Computed values

Calculations on a neutral P atom on As's site in clean β2(2×4) reconstruction of GaAs(001) (2.55 nm² cell) with rev-vdW-DF2//r2SCAN+rVV10 (remark: r2SCAN+rVV10 missed its lab check) yield a segregation energy from the seventh atomic layer to the top atomic layer (negative if favourable) of 0.32 eV, a segregation energy from the seventh atomic layer to the third atomic layer (a fourfold site) (negative if favourable) of -0.06 eV, a segregation energy from the seventh atomic layer to the third atomic layer (a threefold site next to one anion) (negative if favourable) of 0.32 eV and a segregation energy from the seventh atomic layer to the fifth atomic layer (negative if favourable) of -0.02 eV.
Calculations on a neutral As atom on P's site in clean InP(001)-2×4 with mixed dimers (2.77 nm² cell) with RPBE//r2SCAN+rVV10 (remark: r2SCAN+rVV10 missed its lab check) yield a segregation energy from the seventh atomic layer to the top atomic layer (negative if favourable) of -0.29 eV, a segregation energy from the seventh atomic layer to the third atomic layer (negative if favourable) of -0.10 eV and a segregation energy from the seventh atomic layer to the fifth atomic layer (negative if favourable) of -0.02 eV.
With rev-vdW-DF2//r2SCAN+rVV10, we obtain for a neutral Sb atom on As's site in clean GaAs(001)-β2(2×4) (2.55 nm² cell) (remark: r2SCAN+rVV10 missed its lab check) a segregation energy from the seventh atomic layer to the top atomic layer (negative if favourable) of -0.49 eV, a segregation energy from the seventh atomic layer to the third atomic layer (a fourfold site) (negative if favourable) of -0.27 eV, a segregation energy from the seventh atomic layer to the third atomic layer (a threefold site next to one anion) (negative if favourable) of -0.51 eV and a segregation energy from the seventh atomic layer to the fifth atomic layer (negative if favourable) of -0.12 eV.